Computed values

orthorhombic CsOH (cesium hydroxide) (Pnma, No. 62), barium-on-cesium substitution (BaCs), optimal growth conditions for forming the defect
functional: r2SCAN with HSE06 band edges
charge-state +1 formation energy (E$_{F}$ at the VB maximum): -2.82 eV

MgZn2(AsO4)2 (P21/c), As on Mg's site, in the growth that favours it most
functional: r2SCAN with HSE06 band edges
remark: further charges may be stable
charge-state +1 formation energy (E$_{F}$ at the VB maximum): -1.08 eV

Pb3GeO5 (P21), Cl on O's site, site 2a at 0.12 0.69 0.89, in the growth that favours it most
functional: r2SCAN with HSE06 band edges
charge-state +1 formation energy (E$_{F}$ at the VB maximum): -0.74 eV
charge-state 0 formation energy (E$_{F}$ at the VB maximum): 2.53 eV

YScO3 (P63cm), Mg on Sc's site, in the growth that favours it most
functional: r2SCAN with HSE06 band edges
charge-state +1 formation energy (E$_{F}$ at the VB maximum): 0.83 eV
charge-state 0 formation energy (E$_{F}$ at the VB maximum): 1.21 eV
charge-state -1 formation energy (E$_{F}$ at the VB maximum): 2.20 eV